Calculated properties

[DFT-r2SCAN] Y4Pd3Al [Pmm2]: real part of the dielectric function at 633 nm = -3.8, imaginary part of the dielectric constant at a wavelength of 633 nm = 14
[DFT-r2SCAN] ZrFe2B2 [I4/mmm]: real part of the dielectric function at 633 nm = -2.3, imaginary part of the dielectric constant at a wavelength of 633 nm = 20
[DFT-r2SCAN] ZrNbCo [Fmmm]: real part of the dielectric function at 633 nm = -5.0, imaginary part of the dielectric constant at a wavelength of 633 nm = 29
[DFT-r2SCAN] Rb7Au5H2 [Immm]: real part of the dielectric function at 633 nm = 1.3, imaginary part of the dielectric constant at a wavelength of 633 nm = 0.95
[DFT-r2SCAN] In3Ga5 [P4/mmm]: real part of the dielectric function at 633 nm = -52, imaginary part of the dielectric constant at a wavelength of 633 nm = 14
[DFT-r2SCAN] YMgPd2In4 [Amm2]: real part of the dielectric function at 633 nm = -4.1, imaginary part of the dielectric constant at a wavelength of 633 nm = 20
[DFT-r2SCAN] MgCuAg [P4/nmm]: real part of the dielectric function at 633 nm = -14, imaginary part of the dielectric constant at a wavelength of 633 nm = 4.0
[DFT-r2SCAN] Y4Ir3Au [P4/mmm]: real part of the dielectric function at 633 nm = -5.1, imaginary part of the dielectric constant at a wavelength of 633 nm = 9.6
[DFT-r2SCAN] Mg2RuIrSn4 [Amm2]: real part of the dielectric function at 633 nm = 7.6, imaginary part of the dielectric constant at a wavelength of 633 nm = 20
[DFT-r2SCAN] TiCrB2 [Amm2]: real part of the dielectric function at 633 nm = 2.6, imaginary part of the dielectric constant at a wavelength of 633 nm = 20
[DFT-r2SCAN] WRh6Sb [P4/mmm]: real part of the dielectric function at 633 nm = -0.62, imaginary part of the dielectric constant at a wavelength of 633 nm = 54
[r²SCAN+rVV10] NiTiTe2 [Pmna]: real part of the dielectric function at 633 nm = 7.6, imaginary part of the dielectric constant at a wavelength of 633 nm = 15
[DFT-r2SCAN] ErAlGe [Cmcm]: real part of the dielectric function at 633 nm = 3.1, imaginary part of the dielectric constant at a wavelength of 633 nm = 25
[DFT-r2SCAN] La2Nb3Si4 [P21/c]: real part of the dielectric function at 633 nm = 5.7, imaginary part of the dielectric constant at a wavelength of 633 nm = 19
[DFT-r2SCAN] Sc6Zn5Ge [Cmmm]: real part of the dielectric function at 633 nm = 0.61, imaginary part of the dielectric constant at a wavelength of 633 nm = 22
[DFT-r2SCAN] Ca5MgZn6 [Immm]: real part of the dielectric function at 633 nm = -5.5, imaginary part of the dielectric constant at a wavelength of 633 nm = 9.0
[DFT-r2SCAN] Ca6Ir7Al16 [Fm-3m]: real part of the dielectric function at 633 nm = -4.1, imaginary part of the dielectric constant at a wavelength of 633 nm = 16
[DFT-r2SCAN] Sr2Cu3Au [Fmmm]: real part of the dielectric function at 633 nm = -5.0, imaginary part of the dielectric constant at a wavelength of 633 nm = 11
[DFT-r2SCAN] TiMnPt2Ga2 [P-3m1]: real part of the dielectric function at 633 nm = -2.1, imaginary part of the dielectric constant at a wavelength of 633 nm = 18
[DFT-r2SCAN] NbNiRuIr [Pmmm]: real part of the dielectric function at 633 nm = 12, imaginary part of the dielectric constant at a wavelength of 633 nm = 48
[DFT-r2SCAN] PdGaSn [F-43m]: real part of the dielectric function at 633 nm = 1.8, imaginary part of the dielectric constant at a wavelength of 633 nm = 24
[DFT-r2SCAN] Ca2CuBe2P3 [P63/mmc]: real part of the dielectric function at 633 nm = 16, imaginary part of the dielectric constant at a wavelength of 633 nm = 1.1
[DFT-r2SCAN] Pd9PtSb2 [P4/mmm]: real part of the dielectric function at 633 nm = -7.3, imaginary part of the dielectric constant at a wavelength of 633 nm = 25
[DFT-r2SCAN] NbMoIrPt [Pmmm]: real part of the dielectric function at 633 nm = 3.8, imaginary part of the dielectric constant at a wavelength of 633 nm = 35
[DFT-r2SCAN] Ca2Fe2C3 [C2/m]: real part of the dielectric function at 633 nm = 3.9, imaginary part of the dielectric constant at a wavelength of 633 nm = 20
[DFT-r2SCAN] La2IrCu3Sn4 [P-4m2]: real part of the dielectric function at 633 nm = -3.7, imaginary part of the dielectric constant at a wavelength of 633 nm = 17
[DFT-r2SCAN] Ca2Pt2As [Immm]: real part of the dielectric function at 633 nm = -1.8, imaginary part of the dielectric constant at a wavelength of 633 nm = 16
[DFT-r2SCAN] CaIrN [P42/mmc]: real part of the dielectric function at 633 nm = -3.4, imaginary part of the dielectric constant at a wavelength of 633 nm = 5.1
[DFT-r2SCAN] Ti3AuIn2 [P4/mmm]: real part of the dielectric function at 633 nm = 0.21, imaginary part of the dielectric constant at a wavelength of 633 nm = 16
[DFT-r2SCAN] ordered Sr0.5Ca0.5Mg3 [Amm2]: real part of the dielectric function at 633 nm = -16, imaginary part of the dielectric constant at a wavelength of 633 nm = 7.7
[DFT-r2SCAN] MgRuBi [P4/nmm]: real part of the dielectric function at 633 nm = 4.2, imaginary part of the dielectric constant at a wavelength of 633 nm = 15
[DFT-r2SCAN] Ta4SiB [P4/mcc]: real part of the dielectric function at 633 nm = 6.0, imaginary part of the dielectric constant at a wavelength of 633 nm = 24